Computed values

transition state for diffusion of O into the Si/Ti-terminated C54-TiSi2(131) surface, axes a < b < c, the most weakly bound atom of an adsorbed layer of 9.5 O atoms/nm² (7 per cell), with the others left on the surface, between its most stable site up to 2.15 Å deep and that 2.15 to 4.3 Å deep | rev-vdW-DF2 | height of O above the clean surface's top atoms: -1.69 Å | distance from O to the nearest Si: 1.68 Å | distance from O to the nearest Ti: 1.95 Å | distance from O to the nearest other O of the layer: 3.26 Å | Bader charge of O: -1.47 e